Calculated properties

tetragonal TbAg2Si2 (I4/mmm, tetragonal), (100)-oriented surface, 4.1 Å film / SevenNet-0 (machine-learned potential) / surface energy: 1.1 J/m²
monoclinic Be2Zn3SSe4 (Cm, monoclinic), (010)-oriented surface, 3.8 Å film / WC (remark: doubtful: it includes the strain energy of another functional's geometry) / surface energy: 0.5 J/m²
orthorhombic Ta3Mo (Pmma, orthorhombic), (001)-oriented surface, 9.2 Å film / PET-OMAD-S (machine-learned potential) / surface energy: 2.6 J/m²
cubic AuSnSb (P2_13, cubic), (001)-oriented surface, 10.0 Å film / GGA-PBEsol / surface energy: 0.5 J/m²